* Mn2Ga2Se5, sheet, two layers, parallel, Se over Se: HSE06 IP 4.5 eV
* Pt2InGaSi2 in P21/m, 2 + 2 superlattice: r2SCAN-L (remark: doubtful: it includes the strain energy of another functional's geometry) formation enthalpy -0.4 eV per atom
* AgIn3Sb2Se2 in P-4m2: r2SCAN unit-cell edge length a 4.507 Å, cell parameter along the c axis 12.45 Å, density 5.604 g/cc, mean nearest-neighbor separation 2.722 Å, avg. distance from Sb to its 4 NNs 2.808 Å
* Ba2CaMgPb2 in Pmc21, No. 26, 1 + 1 superlattice: PET-OMAD-S (machine-learned potential) bulk modulus K 25 GPa
* Ba2Zn4Si3Ge in Amm2, No. 38: MGGAC DOS within ~0.4 eV of E_F 0.142 states/eV per atom
* BaPtInGe2 in I4mm, No. 107: HISS calculated energy gap 0.0 eV
* Zr4SeS in C2/m, No. 12: optPBE-vdW (remark: doubtful: it includes the strain energy of another functional's geometry) formation enthalpy -1.0 eV per atom
* BaSrGa6Al2 in Pmn21, No. 31, 2 + 2 superlattice: r2SCAN cell volume per atom 22 Å3/atom